YPt$_{5}$As in P4/mmm, no. 123, neutral antisite platinum on the arsenic sublattice (Pt$_{As}$), 28 atoms per supercell, pure elements as reference | SCAN+rVV10 (remark: doubtful: it includes the strain energy of another functional's geometry) | formation energy: 1.81 eV
LaGa$_{2}$Al$_{2}$ in I4/mmm, no. 139, substitutional lutetium on the lanthanum site (Lu$_{La}$), substituted fraction x = 1/9 | optB88-vdW (remark: doubtful: it includes the strain energy of another functional's geometry) | substitution energy: 1.27 eV
Ba$_{2}$OTe in P4/nmm, no. 129, substitutional antimony on the tellurium site (Sb$_{Te}$), 25% Sb doping | DFT (LDA) (remark: doubtful: the moment doesn't fit the electron count, so bands are partly filled on this k-mesh) | theoretical widest gap near the Fermi level: 1.038 eV | theoretical gap between filled and empty levels: 0.000 eV [experiment: undoped Ba2OTe (P4/nmm): optical gap = 3.0 eV (approximate value)]
NbSeSI$_{2}$ in P-1, no. 2 | DFT (LDA) | hole mass (harmonic mean over directions): 1.429 m_e